Task: estimate the DFT (PBE) result for rhombohedral calcium titanium oxide (CaTi₄O₈) (R3̄m) (remark: doubtful: it includes the strain energy of another functional's geometry).
Answer: E_f -2.94 eV per atom

Q: What does DFT (LDA) give for rhombohedral Nb-V-Sn compound Nb₃V₃Sn₂ (R32)?
A: The E_f is -0.13 eV per atom.

Q: What does PBE+D3(BJ) give for monoclinic Li₂H₂PCl (Pm)?
A: The E_f is -0.68 eV per atom.

Task: estimate the PET-MAD-S 1.6 (machine-learned potential) result for monoclinic Al₄AsPSb₂ (Pm).
Answer: E_f -0.43 eV per atom

Task: estimate the LAK result for hexagonal vanadium tungsten carbide (V₂WC₃) (P6̄2c).
Answer: E_f -0.10 eV per atom

Q: What does SevenNet-l3i5+D3(BJ) (machine-learned potential) give for trigonal Zn₂PCl (P3m1)?
A: The E_f is -0.44 eV per atom.

Task: estimate the RPBE result for rhombohedral gallium aluminum oxide (GaAlO₃) (R3c) (remark: doubtful: it includes the strain energy of another functional's geometry).
Answer: E_f -2.19 eV per atom

Q: What does DFT (PBE) give for hexagonal tantalum niobium nitride (TaNbN₂) (P6̄) (remark: doubtful: it includes the strain energy of another functional's geometry)?
A: The E_f is -1.16 eV per atom.